{"compound": "SrMg2S3", "space_group": "P-3m1", "system": "F on S's site, site 2d at 1/3 2/3 0.8", "method": "HSE06", "transition level above valence band (+1/0) [eV]": 3.50, "transition level below conduction band (+1/0) [eV]": 0.03}
{"compound": "SrGeTeO6", "space_group": "P312", "system": "point defect V_O", "method": "HSE06", "remark": "further charges may be stable", "transition level above valence band (+2/+1) [eV]": 2.22, "transition level below conduction band (+2/+1) [eV]": 2.91, "transition level above valence band (+1/0) [eV]": 2.44, "transition level below conduction band (+1/0) [eV]": 2.69}
{"compound": "cubic Sc2O3", "space_group": "Ia-3", "system": "Zr on Sc's site next to a vacancy of Sc", "method": "r²SCAN", "remark": "at or just beyond a band edge in HSE06", "transition level above valence band (-2/-4) [eV]": 4.95}
{"compound": "NaRhZrO4", "space_group": "Imma", "system": "point defect Mg_Na", "method": "HSE06", "transition level above valence band (+1/0) [eV]": 1.93, "transition level below conduction band (+1/0) [eV]": 1.15}
{"compound": "Y3ONS2", "space_group": "C2/m", "system": "point defect O_S, 4i site at (0.22, 0, 0.15)", "method": "HSE06", "transition level above valence band (+1/0) [eV]": 0.30, "transition level below conduction band (+1/0) [eV]": 2.93}
{"compound": "AcSF", "space_group": "P4/nmm", "system": "Ce on Ac's site", "method": "HSE06", "transition level above valence band (+1/0) [eV]": 0.10, "transition level below conduction band (+1/0) [eV]": 2.82}
{"compound": "Nb2NiRuSn2", "space_group": "I-42d", "system": "point defect V_Sn", "method": "r2SCAN with HSE06 band edges", "remark": "further charges may be stable", "transition level above valence band (+2/+1) [eV]": 0.27, "transition level below conduction band (+2/+1) [eV]": 0.30, "transition level above valence band (+1/0) [eV]": 0.37, "transition level below conduction band (+1/0) [eV]": 0.20}
{"compound": "monoclinic ZrO2", "space_group": "P21/c", "system": "interstitial Ni", "method": "HSE06", "remark": "further charges may be stable", "transition level above valence band (+3/+2) [eV]": 0.42, "transition level below conduction band (+3/+2) [eV]": 4.84, "transition level above valence band (+2/+1) [eV]": 2.77, "transition level below conduction band (+2/+1) [eV]": 2.48, "transition level above valence band (+1/0) [eV]": 4.41, "transition level below conduction band (+1/0) [eV]": 0.85}
{"compound": "wurtzite AlN", "system": "V_N–S_N center", "method": "r²SCAN", "transition level above valence band (+3/+2) [eV]": -0.08, "transition level above valence band (+2/+1) [eV]": 2.78, "transition level above valence band (+1/0) [eV]": 3.50, "transition level above valence band (0/-1) [eV]": 4.32, "transition level above valence band (-1/-2) [eV]": 4.78}
{"compound": "Hf3O3N2", "space_group": "Cm", "system": "point defect V_N, Wyckoff position 2a (0.16, 0, 0.51)", "method": "r2SCAN with HSE06 band edges", "remark": "further charges may be stable", "transition level above valence band (0/-1) [eV]": 3.90, "transition level below conduction band (0/-1) [eV]": 0.53, "transition level above valence band (-1/-2) [eV]": 4.21, "transition level below conduction band (-1/-2) [eV]": 0.22}
{"compound": "Sr9Cu2Zn4O14", "space_group": "C2/m", "system": "point defect Tb_Sr, 4i site at (0.19, 0, 0.73)", "method": "r2SCAN with HSE06 band edges", "remark": "4f levels left out", "transition level above valence band (+1/-1) [eV]": 3.25, "transition level below conduction band (+1/-1) [eV]": 0.38}
{"compound": "ZnGa2GeN4", "space_group": "I-42m", "system": "point defect V_Zn", "method": "HSE06", "remark": "further charges may be stable", "transition level above valence band (+1/-1) [eV]": 0.78, "transition level below conduction band (+1/-1) [eV]": 2.21, "transition level above valence band (-1/-2) [eV]": 1.46, "transition level below conduction band (-1/-2) [eV]": 1.53}